Computed values

C4H4BrN2O3Rb in P2_1/c, No. 14; r2SCAN+rVV10; Bader partial charge averaged over Rb sites: 0.89 e; Bader partial charge averaged over C sites: 1.25 e; Bader partial charge averaged over O sites: -1.24 e; Bader partial charge averaged over N sites: -1.34 e; Bader partial charge averaged over H sites: 0.32 e; Bader partial charge averaged over Br sites: -0.77 e
LaRh2B2 in Fddd; DFT (r2SCAN); partial DOS of La 5d states at EF per eV and La atom: 0.62; partial DOS of La 4f states at EF per eV and La atom: 0.069; partial DOS of Rh 4d states at EF per eV and Rh atom: 0.31; partial DOS of B 2p states at EF per eV and B atom: 0.21
Hf4GeC2As in P-6m2, No. 187; DFT (r2SCAN); partial DOS of Hf 5d states at EF per eV and Hf atom: 0.47; partial DOS of Ge 4s states at EF per eV and Ge atom: 0.006; partial DOS of Ge 4p states at EF per eV and Ge atom: 0.12; partial DOS of C 2p states at EF per eV and C atom: 0.040; partial DOS of As 4s states at EF per eV and As atom: 0.005; partial DOS of As 4p states at EF per eV and As atom: 0.22
Ti2MoIn intermetallic in P4/mmm, No. 123; DFT (r2SCAN); formation energy per atom: -0.29 eV atom⁻¹